Computed values

rock-salt SnTe (space group Fm-3m); HSE06; computed band gap: 0.2 eV [measured: band gap 0.18 eV]
delafossite cuprous ferrite (space group R-3m); r2SCAN; overpotential of oxygen evolution: 0.48 V; free energy of the step from OH to O: 1.55 eV; free energy of adsorbed OH: 1.06 eV; distance from 1.6 eV of the free energy of the step from OH to O: 0.05 eV